First-principles data

LAK on r2SCAN geometries gives a Ga atom (bonded to 4 O; 3.83 Å from the defect) at an O vacancy holding two H (charge 0; as two H on metals; the missing O was bonded to 3 Ga and 1 Zn; nearest metals Ga at 1.7 Å, Ga at 2.0 Å, Ga at 2.4 Å, Zn at 2.7 Å and Ga at 3.5 Å) in amorphous phase of In-Ga-Zn-O with 1:4:1 cation stoichiometry (remark: such values missed their lab check; a learned potential made the glass) a ⁷¹Ga quadrupole coupling constant (C_Q) of 14.1 MHz.
LAK on r2SCAN geometries predicts that a Ga atom (neighbours O at 1.85, 1.86 and 1.87 Å; H at 1.55 Å; nearest metal Ga at 3.04 Å; 1.55 Å from the defect) at an O vacancy holding one H (charge +1; as H on metal; the missing O was bonded to 3 Ga; nearest metals Ga at 1.9 Å, Ga at 2.1 Å, Ga at 2.4 Å, Ga at 3.4 Å and Ga at 3.6 Å) in amorphous InGaO_x (In/Ga = 1/5) (remark: such values missed their lab check; a learned potential made the glass; includes a lasting rearrangement of the glass) has a ⁷¹Ga quadrupole coupling constant (C_Q) of -24.5 MHz and an EFG asymmetry parameter η of 0.77.
DFT-r2SCAN gives a Ga atom (bonded to 6 O at 1.94 to 2.19 Å) in amorphous Ga2O3 (defect-free, quenched sample 6) (remark: such values missed their lab check; a learned potential made the glass) a ⁷¹Ga quadrupole coupling constant (C_Q) of 15.7 MHz and an EFG asymmetry parameter η of 0.19.
LAK on r2SCAN geometries gives a Ga atom (bonded to 4 O; 3.33 Å from the defect) at an O vacancy holding one H (charge +1; as H on metal; the missing O was bonded to 2 Ga and 1 Zn; nearest metals Zn at 1.9 Å, Ga at 2.0 Å, Ga at 3.1 Å, Zn at 3.3 Å and Zn at 3.5 Å) in amorphous GaZnO_x (Ga/Zn = 1/1) (remark: such values missed their lab check; a learned potential made the glass) a ⁷¹Ga quadrupole coupling constant (C_Q) of -19.9 MHz.
HSE06 on r2SCAN geometries gives a Ga atom (with a share of the trapped electrons; neighbours O at 1.89, 1.91 and 2.01 Å; nearest metal Ga at 2.60 Å; 1.58 Å from the defect) at an O vacancy with one H 2.1 Å away (charge -1; as H on metal; the missing O was bonded to 1 In and 2 Ga; the metals nearest to the vacant site are Ga at 1.6 Å, Ga at 1.6 Å, In at 2.3 Å, Ga at 3.5 Å and Ga at 3.8 Å) in amorphous In-Ga-Zn oxide (In:Ga:Zn = 2:3:1) (remark: such values missed their lab check; a learned potential made the glass; metals trap two of the electrons, and in HSE06 such forms are almost never as stable as charge +1) a ⁷¹Ga quadrupole coupling constant (C_Q) of -22.9 MHz and an EFG asymmetry parameter η of 0.82.
LAK on r2SCAN geometries predicts that a Ga atom (neighbours O at 1.81, 1.83 and 1.86 Å; H at 1.61 Å; nearest metal Ga at 2.82 Å; 1.61 Å from the defect) at an O vacancy holding two H (charge 0; as two H on metals; the missing O was bonded to 2 Ga and 1 Zn; nearest metals Zn at 1.7 Å, Ga at 1.9 Å, Ga at 2.1 Å, Ga at 3.1 Å and Zn at 3.3 Å) in amorphous phase of In-Ga-Zn-O with 1:2:1 cation stoichiometry (remark: such values missed their lab check; a learned potential made the glass) has a ⁷¹Ga quadrupole coupling constant (C_Q) of -9.7 MHz and an EFG asymmetry parameter η of 0.26.
HSE06 on r2SCAN geometries predicts that a Ga atom (bonded to 4 O at 1.86 to 1.98 Å) in amorphous Ga-Zn oxide (Ga:Zn = 2:1) (defect-free, quenched sample 4) (remark: such values missed their lab check; a learned potential made the glass; the sign means little, as η is near 1) has a ⁷¹Ga quadrupole coupling constant (C_Q) of -20.2 MHz.
LAK on r2SCAN geometries predicts that a Ga atom (bonded to 4 O; 3.38 Å from the defect) at an O vacancy holding two H (charge 0; as two H on metals; the missing O was bonded to 2 Ga and 1 Zn; nearest metals Ga at 1.8 Å, Zn at 2.0 Å, Ga at 2.8 Å, Zn at 3.2 Å and Zn at 3.3 Å) in amorphous GaZnO_x (Ga/Zn = 1/5) (remark: such values missed their lab check; a learned potential made the glass; includes a lasting rearrangement of the glass) has a ⁷¹Ga quadrupole coupling constant (C_Q) of 9.2 MHz.